Simulation summary

r²SCAN+rVV10//rev-vdW-DF2 run on CHCH2CH2C* on Ru(0001) (remark: the same calculation in rev-vdW-DF2 missed its lab check) finished: formation energy (reference species: CH4(g), H2(g)) = 2.88 eV